Computed values

r²SCAN with HSE06's shift gives a-As0.43Se0.38Sb0.19 (remark: a learned potential made the glass; this method failed a lab check: Tauc gap, between like materials) a computed Tauc gap of 1.108 eV.